Computed values

| Crystal | Symmetry | Method | Remark | Speed of longitudinal sound waves [km s⁻¹] | Shear-wave speed cs [km s⁻¹] | Mean acoustic wave velocity [km s⁻¹] | TD [K] | Minimal lattice thermal conductivity (k_min) [W/(m K)] |
|---|---|---|---|---|---|---|---|---|
| GdFeB4 | Pbam | r²SCAN | metallic, and in good metals electrons carry most of the heat | 7.74 | 5.01 | 5.50 | 765 | 2.2 |